a mean-field microkinetic model on RPBE//rev-vdW-DF2 (worse than guessing on published processes) gives thermal ALD of NiAl on Al-terminated NiAl(100) from Ni(EtCp)2, then Al(CH3)2Cl, then H2 (doses: 10 Pa for 2 s then 100 Pa for 10 s then 100 Pa for 10 s, with 5 s purges) (remark: this model missed its lab check; the model has no sink for the precursor's carbon, so any that stays limits growth; no growth of NiAl; that may be false, as this functional puts deposition too far uphill) a net growth per cycle (GPC) of Al at 100 °C of 0.00 atoms/nm² and a net growth per cycle (GPC) of Ni at 100 °C of 0.00 atoms/nm².